Simulation summary

- extra Ga atom at an interstitial site near the amorphous Al2O3/amorphous InGa3Zn2O8 interface, 6.8 Å into the amorphous InGa3Zn2O8 from interface 1, bonded to 4 O at charge +3, bonded to 1 In + 3 O at charge +1: r²SCAN (remark: one site in one model; one charge is only metastable; the glass itself may hold the carrier; not converged with the cell's size; the same calculation in HSE06 missed its lab check) thermodynamic transition level ε(+3/+1) relative to the valence band maximum of amorphous InGa3Zn2O8 2.14 eV